Formula & System & Functional & Remark & H$_{rel}$ (298 K, separated reactants as zero) [kJ mol⁻¹] \\
\hline
reactant complex of the gas-phase ligand exchange MoH2Cp2 + AlCl3 → MoH2CpCl + AlCpCl2 & spin singlet & PW6B95-D3(BJ)//ωB97X-D3(BJ) & not checked against measurements & -154.5 \\
reactant complex (RC) for the ligand-exchange reaction CuI + SiH$_2$Cl$_2$ → CuCl + SiH$_2$ClI in the gas phase & spin singlet & r²SCAN-D4//ωB97X-D3(BJ) & not checked against measurements & -95.5 \\
intermediate of the gas-phase ligand exchange CoCp(CO)2 + AlH3 → CoH(CO)2 + AlH2Cp & spin singlet, original and newly formed bonds coexisting & r²SCAN-D4//ωB97X-D3(BJ) & not checked against measurements & 1.5 \\
reactant complex of the gas-phase reaction HN(CH3)2 + SiCl(OSiH3)3 → HCl + Si(OSiH3)3(N(CH3)2) & singlet; second reactant: a molecular model of a chloride; surface modeled: silica & r²SCAN-D4//ωB97X-D3(BJ) & not checked against measurements & -26.4 \\
reactant complex of the gas-phase reaction Ru(tmm)(CO)2 + Si(OH)(NH2)3 → RuH(OSi(NH2)3)(tmm)(CO)2 & singlet; second reactant: a molecular model of a silanol on nitride; surface modeled: silicon nitride; tmm: trimethylenemethane & PBE0-D3(BJ)//ωB97X-D3(BJ) & not checked against measurements & -130.4 \\
the product complex of the gas-phase ligand exchange Al(CH3)2Cl + Zn(C2H5)2 → Al(C2H5)(CH3)Cl + Zn(C2H5)(CH3) & singlet & ωB97M-V//ωB97X-D3(BJ) & not checked against measurements & -60.2 \\
product complex for the gas-phase ligand-exchange reaction RhCl(PF₃)₂ + AlI₃ → RhI(PF₃)₂ + AlClI₂ & S = 0 & ωB97M-V//ωB97X-D3(BJ) & not checked against measurements & -220.6 \\
intermediate of the gas-phase ligand exchange TaCl5 + Al(N(CH3)2)3 → Ta(N(CH3)2)Cl4 + Al(N(CH3)2)2Cl & spin singlet, original and newly formed bonds coexisting & PW6B95-D3(BJ)//ωB97X-D3(BJ) & not checked against measurements & -152.7 \\
product complex for the gas-phase ligand-exchange reaction AlCl₃ + Al(C₂H₅)₃ → Al(C₂H₅)Cl₂ + Al(C₂H₅)₂Cl & S = 0 & PBE0-D3(BJ)//ωB97X-D3(BJ) & not checked against measurements & -173.3 \\
reactant complex of the gas-phase abstraction Ni(tmeda)Cl2 + H → Ni(CH3N(CH2)CH2CH2N(CH3)CH3)Cl2 + H2 & doublet; tmeda: tetramethylethylenediamine & r²SCAN-D4//ωB97X-D3(BJ) & not checked against measurements & -138.7 \\
reactant complex of the gas-phase reaction Ru(cyclo[CHCHCHCHN])(EtCp) + Si(OH)(NH2)3 → Ru(OSi(NH2)3)(EtCp) + cyclo[CHCHCHCHNH] & singlet; second reactant: a molecular model of a silanol on nitride; surface modeled: silicon nitride & ωB97M-V//ωB97X-D3(BJ) & not checked against measurements & -43.9 \\
prereactive complex (MoOF$_4$ + Si(OH)(CH$_3$)(OSiH$_3$)$_2$ → MoO(OSi(CH$_3$)(OSiH$_3$)$_2$)F$_3$ + HF, gas phase) & singlet; second reactant: a molecular model of a silanol beside a methyl; surface modeled: a low-k organosilicate & r²SCAN-D4//ωB97X-D3(BJ) & not checked against measurements & -74.5 \\
product complex of the gas-phase reaction Zr(N(CH3)2)4 + HOSiH2OSiH2OH → Zr(OSiH2OSiH2OH)(N(CH3)2)3 + HN(CH3)2 & singlet; second reactant: a molecular model of a pair of neighbouring silanols; surface modeled: silica & r²SCAN-D4//ωB97X-D3(BJ) & not checked against measurements & -193.8 \\
product complex of the gas-phase reaction HfI4 + Si(OCH3)(OSiH3)3 → Hf(OSi(OSiH3)3)I3 + CH3I & singlet; second reactant: a molecular model of a methoxy group; surface modeled: silica & ωB97M-V//ωB97X-D3(BJ) & not checked against measurements & -119.0 \\
pre-reactive complex in the gas-phase reaction of MoOF$_4$ with Si(NH$_2$)(OSiH$_3$)$_3$ to give MoO(NH$_2$)F$_3$ and SiF(OSiH$_3$)$_3$ & singlet; second reactant: a molecular model of an amino group on oxide; surface modeled: silicon oxynitride & PW6B95-D3(BJ)//ωB97X-D3(BJ) & not checked against measurements & -93.1 \\
the product complex of the gas-phase ligand exchange TiBr4 + Al(N(CH3)2)3 → Ti(N(CH3)2)Br3 + Al(N(CH3)2)2Br & singlet & PBE0-D3(BJ)//ωB97X-D3(BJ) & not checked against measurements & -180.9 \\
reactant complex of the gas-phase ligand exchange Cu(P(CH3)3)(acac) + AlH3 → CuH(P(CH3)3) + AlH2(acac) & singlet; acac: acetylacetonate & r²SCAN-D4//ωB97X-D3(BJ) & not checked against measurements & -145.8 \\
pre-reactive complex in the gas-phase reaction of MoO$_2$Br$_2$ with Si(NH$_2$)(OSiH$_3$)$_3$ to give MoO$_2$(NH$_2$)Br and SiBr(OSiH$_3$)$_3$ & singlet; second reactant: a molecular model of an amino group on oxide; surface modeled: silicon oxynitride & ωB97M-V//ωB97X-D3(BJ) & not checked against measurements & -84.5 \\
the reactant complex of the gas-phase reaction Si(CH3)3(OCH3) + cyclo[OSiH2OSiH2] → Si(CH3)3(OSiH2OSiH2OCH3) & singlet; second reactant: a molecular model of a siloxane ring of two Si; surface modeled: silica & PBE0-D3(BJ)//ωB97X-D3(BJ) & not checked against measurements & -29.3 \\
the reactant complex of the gas-phase reaction MoO2Br2 + Si(CH3)(OSiH3)3 → MoO2(CH3)Br + SiBr(OSiH3)3 & singlet; second reactant: a molecular model of a methyl; surface modeled: a low-k organosilicate & PW6B95-D3(BJ)//ωB97X-D3(BJ) & not checked against measurements & -37.3 \\
product adduct in the gas-phase ligand-exchange reaction of TiCl$_4$ with Zn(C$_2$H$_5$)$_2$ to give Ti(C$_2$H$_5$)Cl$_3$ and Zn(C$_2$H$_5$)Cl & spin singlet & PW6B95-D3(BJ)//ωB97X-D3(BJ) & not checked against measurements & -72.0 \\
pre-reactive complex for the protonolysis reaction NiCl$_2$ + N$_2$H$_4$ → Ni(NH$_2$NH)Cl + HCl in the gas phase & spin triplet & PBE0-D3(BJ)//ωB97X-D3(BJ) & not checked against measurements & -132.7 \\
reactant complex (RC) for the ligand-exchange reaction YCl$_3$ + Al(CH$_3$)$_3$ → Y(CH$_3$)Cl$_2$ + Al(CH$_3$)$_2$Cl in the gas phase & spin singlet & ωB97M-V//ωB97X-D3(BJ) & not checked against measurements & -76.5 \\
product adduct of the vapor-phase abstraction step Nb(CH$_3$)$_3$Cl$_2$ + SiH$_3$ → Nb(CH$_3$)$_3$Cl + SiH$_3$Cl & multiplicity: doublet & PBE0-D3(BJ)//ωB97X-D3(BJ) & not checked against measurements & -56.6 \\
product adduct in the gas-phase ligand-exchange reaction of SiH$_2$Cl$_2$ with Al(CH$_3$)$_3$ to give SiHCl$_2$CH$_3$ and AlH(CH$_3$)$_2$ & spin singlet & r²SCAN-D4//ωB97X-D3(BJ) & not checked against measurements & -47.8 \\
the product complex of the gas-phase protolysis RhCl(CO)2 + HI → RhI(CO)2 + HCl & singlet & PBE0-D3(BJ)//ωB97X-D3(BJ) & not checked against measurements & -106.9 \\
product complex of the gas-phase ligand exchange CuCl + Al(N(CH3)2)3 → Cu(N(CH3)2) + Al(N(CH3)2)2Cl & spin singlet & r²SCAN-D4//ωB97X-D3(BJ) & not checked against measurements & -196.3 \\
the reactant complex of the gas-phase insertion Ru(CH3)Cp(CO)2 + SiH2 → Ru(SiH2CH3)Cp(CO)2 & singlet & PBE0-D3(BJ)//ωB97X-D3(BJ) & not checked against measurements & -73.8 \\
reactant complex of the gas-phase abstraction Ru(CH2CHCHCH2)(PhEt) + CH3 → Ru(cyclo[C(CHCH3)CHCHCHCHCH])(CH2CHCHCH2) + CH4 & doublet; PhEt: ethylbenzene & PW6B95-D3(BJ)//ωB97X-D3(BJ) & not checked against measurements & -8.4 \\
pre-reaction complex of the gas-phase protolysis RhCl(PF₃)₂ + HI → RhI(PF₃)₂ + HCl & S = 0 & r²SCAN-D4//ωB97X-D3(BJ) & not checked against measurements & -75.5 \\
product complex of the gas-phase protolysis Ir(acac)3 + HCl → Ir(acac)2Cl + Hacac & singlet; Hacac: acetylacetone (enol), acac: acetylacetonate & r²SCAN-D4//ωB97X-D3(BJ) & not checked against measurements & -28.6 \\
pre-reaction complex of the gas-phase ligand exchange SiH₃N(CH₃)₂ + AlCl₃ → SiH₂ClN(CH₃)₂ + AlHCl₂ & S = 0 & PBE0-D3(BJ)//ωB97X-D3(BJ) & not checked against measurements & -155.6 \\